{"compound": "CoMnS3", "space_group": "No. 11", "system": "(010) face, 9.8 Å film", "method": "LDA", "remark": "doubtful", "electronic DOS in a window of about ±0.2 eV centered on the Fermi energy [states/eV per atom]": 0.655, "spin polarization near the Fermi level [%]": -8.58, "highest spin moment of any atom [μ_B]": 1.841}
{"compound": "CoPtCu2", "space_group": "No. 119", "method": "SCAN+rVV10", "remark": "doubtful: the run may have ended in a false, metastable or unconverged electronic or spin state", "electronic DOS in a window of about ±0.2 eV centered on the Fermi energy [states/eV per atom]": 1.032, "Fermi velocity averaged over the Fermi surface [10⁵ m/s]": 2.582, "spin polarization near the Fermi level [%]": -75.01, "highest spin moment of any atom [μ_B]": 2.154}
{"compound": "ordered Hf0.5Ti1.5Pd", "space_group": "No. 99", "method": "r²SCAN", "electronic DOS in a window of about ±0.2 eV centered on the Fermi energy [states/eV per atom]": 0.640}
{"compound": "MgYPd4Sn2", "space_group": "No. 166", "method": "r²SCAN", "electronic DOS in a window of about ±0.2 eV centered on the Fermi energy [states/eV per atom]": 0.394}
{"compound": "CaAu2In2", "system": "(100) film, about 9 Å thick (on the ordered crystal's own axes)", "method": "HSE12", "electronic DOS in a window of about ±0.2 eV centered on the Fermi energy [states/eV per atom]": 0.473}
{"compound": "Mg4ZnSn3", "space_group": "No. 123", "system": "(110) face, 4.5 Å film", "method": "r²SCAN+D3(BJ)-ATM", "remark": "doubtful", "electronic DOS in a window of about ±0.2 eV centered on the Fermi energy [states/eV per atom]": 0.427}
{"compound": "Co2Ag3Cu", "space_group": "No. 156", "system": "(11-20) face, 6.7 Å film", "method": "r²SCAN", "electronic DOS in a window of about ±0.2 eV centered on the Fermi energy [states/eV per atom]": 0.468, "spin polarization near the Fermi level [%]": -35.37, "highest spin moment of any atom [μ_B]": 2.102}
{"compound": "Ge3Se4", "space_group": "No. 12", "system": "(110) face, 3.6 Å film", "method": "HSE06", "remark": "doubtful", "electronic DOS in a window of about ±0.2 eV centered on the Fermi energy [states/eV per atom]": 0.343}
{"compound": "TaPd2", "space_group": "No. 71", "system": "(100) face, 5.7 Å film", "method": "PBEsol", "electronic DOS in a window of about ±0.2 eV centered on the Fermi energy [states/eV per atom]": 1.213}
{"compound": "Ir3RhAl4", "space_group": "No. 139", "system": "(100) face, 4.2 Å film", "method": "HSE06", "electronic DOS in a window of about ±0.2 eV centered on the Fermi energy [states/eV per atom]": 0.475}
{"compound": "La2Y2Ge2O", "space_group": "No. 139", "system": "(100) face, 6.8 Å film", "method": "HSE06", "electronic DOS in a window of about ±0.2 eV centered on the Fermi energy [states/eV per atom]": 0.715}
{"compound": "Zr4SnPN2", "space_group": "No. 187", "system": "(11-20) face, 5.0 Å film", "method": "HSE06", "electronic DOS in a window of about ±0.2 eV centered on the Fermi energy [states/eV per atom]": 0.416}